Simulation summary

Calculations on the reaction MoCl4* + H2 → MoHCl3* + HCl on TiN(111), with a full layer of O in the places of the next N, and H on one O in three, carrying the product of O-H* + MoCl5 → O-MoCl4* + HCl (cell footprint 0.93 nm², gas pressure set to 10 Pa) with transition-state theory on r2SCAN+rVV10 (remark: not checked against measurements; a higher saddle may lie on the way; an unconfirmed saddle; from a constrained structure, not a true saddle; the precursor's own reaction is doubtful) yield a log10 of the net rate per site in s⁻¹ at 150 °C, ignoring competing reactions of -8.2, a log10 of the net rate per site in s⁻¹ at 250 °C, ignoring competing reactions of -5.9, a log10 of the net rate per site in s⁻¹ at 350 °C, ignoring competing reactions of -4.4 and a log10 of the net rate per site in s⁻¹ at 450 °C, ignoring competing reactions of -3.3.

Calculations on the reaction Hthd → thd* + H* (by O-H scission; Hthd = 2,2,6,6-tetramethyl-3,5-heptanedione (enol)) on OH-terminated amorphous Al2O3 (7.2 OH nm⁻²) (cell footprint 2.22 nm², gas pressure set to 10 Pa) with transition-state theory on HSE06-D3(BJ)//r2SCAN+rVV10 (remark: r2SCAN+rVV10 missed its lab check on sticking probabilities; one patch of a glass that a learned potential made; the product can fall back, so it assumes a further step that takes 1 s; the slab has a lower form; with estimated vibrations) yield a log10 of the net rate per site in s⁻¹ at 150 °C, ignoring competing reactions of -9.7, a log10 of the net rate per site in s⁻¹ at 250 °C, ignoring competing reactions of -9.8, a log10 of the net rate per site in s⁻¹ at 350 °C, ignoring competing reactions of -10.7 and a log10 of the net rate per site in s⁻¹ at 450 °C, ignoring competing reactions of -11.4.

With transition-state theory on optB88-vdW//r2SCAN+rVV10, we obtain for the reaction [C4H10O3Si]H* + Ru(EtCp)2 → [C4H10O3Si]Ru(EtCp)* + EtCpH (Ru(EtCp)2 = bis(ethylcyclopentadienyl)ruthenium) at a full inhibitor layer of butyltrihydroxysilane (bound by Si(nBu)(OH)3 + NH2* → SiC4H11O3* + NH3; 3.4 per nm²) on a-Si3N4 with 4.3 NH2/nm² and 4.3 NH/nm² (cell footprint 1.16 nm², gas pressure set to 10 Pa) (remark: not checked against measurements; its edge-sharing tetrahedra may be unusually reactive; one patch of a glass that a learned potential made; the slab has a lower form; with estimated vibrations) a log10 of the net rate per site in s⁻¹ at 150 °C, ignoring competing reactions of -22.4, a log10 of the net rate per site in s⁻¹ at 250 °C, ignoring competing reactions of -18.3 and a log10 of the net rate per site in s⁻¹ at 350 °C, ignoring competing reactions of -15.6.

Calculations on the reaction O-[C3H9Si]* + AlMe2(OiPr) → O-AlMe(OiPr)* + [C3H9Si]Me (AlMe2(OiPr) = isopropoxodimethylaluminium) at a full inhibitor layer of (dimethylamino)trimethylsilane (bound by SiMe3(NMe2) + H* → SiC3H9* + C2H7N; 2.8 per nm²), less one molecule per cell, on OH-terminated amorphous SiO2 (4.1 OH nm⁻²) (cell footprint 1.45 nm², gas pressure set to 10 Pa) with transition-state theory on ωB97M-V//r2SCAN+rVV10 (remark: not checked against measurements; one patch of a glass that a learned potential made; the slab has a lower form; with estimated vibrations) yield a log10 of the net rate per site in s⁻¹ at 150 °C, ignoring competing reactions of -8.7, a log10 of the net rate per site in s⁻¹ at 250 °C, ignoring competing reactions of -7.6 and a log10 of the net rate per site in s⁻¹ at 350 °C, ignoring competing reactions of -6.8.